Calculated properties

hybrid DFT (HSE06) run on NaSH (space group P4/nmm) finished: mean intralayer hole effective mass with the HSE06 hybrid functional = 1.14 m₀